a-InGaZnO$_4$, Zn atom (neighbours O at 1.91, 1.98, 1.98 and 2.09 Å; nearest metal Zn at 2.98 Å; 2.79 Å from the defect) at interstitial H (charge +1; as a hydroxyl; nearest metals In at 2.4 Å, In at 2.7 Å, Zn at 2.8 Å, Ga at 2.8 Å and In at 2.9 Å) | r²SCAN ΔSCF (remark: not checked against measurements; a learned potential made the glass; without the cell's charged background, about 0.2 eV higher per unit of positive charge) | ΔE$_B$(Zn 2p) with respect to the pristine-film Zn average: 0.17 eV